With r2SCAN+rVV10, we obtain for Li1 S2 Y1 (R-3m) a net moment of 0.00 μB/atom. Calculations on K2 Ni2 O7 Si2 (P-31m) with r2SCAN+U yield a net moment of 0.00 μB/atom.